Rh2Cu5 in P-1, neutral Cu vacancy (next to 9 Cu and 3 Rh), 28-atom cell by DFT (r2SCAN) -> mean radial shift ⟨Δr⟩ of the defect's first neighbours (negative if inward) -0.022 Å, largest displacement of a host atom 0.055 Å
PbK4F6 in #167, neutral K monovacancy (V_K) (8-fold site), 44 atoms per supercell, pure elements as reference by DFT (PBEsol) -> formation energy 3.9 eV
FeW2B2 in #127 by TM -> electronic DOS in a window of about ±0.4 eV centered on the Fermi energy 0.441 states/eV per atom, spin polarization near the Fermi level -24.19 %, largest local spin magnetic moment μ_spin 1.617 μB
Ba2OFAt in #12, neutral Ba monovacancy (V_Ba) (5-fold site), 30 atoms per supercell, pure elements as reference by DFT (PBEsol) -> formation energy 8.0 eV
ZrPd2Cu in Pmmn, Ti substituting for Zr, 1 in 8 by DFT (r2SCAN) -> length of lattice vector a 4.574 Å, lattice parameter b 5.558 Å, c-axis length 4.835 Å, mean dopant-site bond length (CN = 12) 2.753 Å, volumetric strain based on volume per atom -1.100 %
BiCu2KCl6 in #2, neutral Ar at an interstitial site (Ar_i), 30 atoms per supercell, pure elements as reference by DFT (PBEsol) -> formation energy 0.5 eV
NbRu3 in I4/mmm by DFT-LDA (remark: doubtful: it includes the strain energy of another functional's geometry) -> formation enthalpy 0.0 eV/atom
NbSn2S5Se in P1, In substituting for Sn (next to 6 S), 1 in 8 by rev-vdW-DF2 -> electronic DOS in a window of about ±0.4 eV centered on the Fermi energy 0.242 states/eV per atom
Hf3C2 (11-20) in #166, d_slab = 6.5 Å by DFT (PBEsol) -> surface energy 3.1 J m-2
AuAgIn in P4/nmm by MACE-MPA-0 (machine-learned potential) -> min. optical phonon freq. at Γ (imag. as negative) 38.06 cm-1
Bi2MgSrCs2 in #115, neutral Cs antisite on the Sr site (Cs_Sr), 24 atoms per supercell, pure elements as reference by PET-OMat-S (machine-learned potential) -> formation energy 2.4 eV
AlZnMg3 (110) in #12, d_slab = 8.3 Å by DFT-LDA -> workfunction 3.6 eV
Al12Si in Im-3, (001) surface, 11.4 Å film by DFT (PBEsol) -> electronic DOS in a window of about ±0.2 eV centered on the Fermi energy 0.417 states/eV per atom
Ge4SSe3, two-dimensional crystal by HLE17 -> ionization energy 5.7 eV
CuPt2Ti (110) in #123, d_slab = 9.1 Å by optB88-vdW -> workfunction 5.0 eV
MoNbTaP3 in #156, P-site N (N_P) (next to 3 Nb and 3 Ta), 1/12 substitution by LAK (remark: doubtful: it includes the strain energy of another functional's geometry) -> substitution energy 1.1 eV